First-principles data

orthorhombic ordered HgS0.5Se0.5 (Pmn21) by Stillinger-Weber (force field) => volume 26.6 Å³ per atom
monoclinic Mo5Ta3 (C2) by r²SCAN => volume 16.4 Å³ per atom
monoclinic ordered Sc0.25Ga0.25Al0.5N (Cm), uniaxially strained by -3% along [001] by r²SCAN => energy relative to the unstrained cell 7.525 meV/atom, uniaxial stress, positive in tension -6.689 GPa
trigonal MoTiSi2C4 (P3m1), P = 4 GPa by HSE (remark: without LO-TO splitting) => highest zone-center phonon 815 cm⁻¹
tetragonal NiPtRuW (I-4m2) by PET-OMat-S (machine-learned potential) => shear modulus (Hill average) 125.5 GPa, Young's modulus (Hill average) 326.7 GPa, elastic constant C11 375.8 GPa, elastic constant C12 216.2 GPa, elastic constant C13 217.2 GPa, elastic constant C33 425.4 GPa
Sr2YAgF8 (I4/mmm) by r²SCAN => volume 15.2 Å³ per atom
monoclinic ZnHf2N (C2/m) by GGA-PBEsol => volume 15.1 Å³ per atom
monoclinic Au2AgK3Cl6 (C2/m) by GGA-PBEsol => shear modulus (Hill average) 1.28 GPa, Young's modulus (Hill average) 3.68 GPa, highest zone-centre vibration of the computed cell 349.4 cm⁻¹, energy of mixing from KAuCl2 and KAgCl2 in the C2/m structure -0.870 meV/atom, Poisson's ratio (Hill average) 0.441, longitudinal speed of sound in a polycrystal 1.983 km/s
cubic GaRu2W (Fm-3m) by r2SCAN-L => volume 14.4 Å³ per atom
orthorhombic ordered Mg0.2Cd0.8S (Imm2) by PET-OMat-S (machine-learned potential) => bulk modulus 54 GPa
tetragonal ordered Ba0.5Ca0.5MoO4 (I-4) by r²SCAN (remark: doubtful) => electron effective mass 2.40 electron masses
FrRuCl6 (R-3) by MS-PBEl (remark: not the ground state) => volume 36.5 Å³ per atom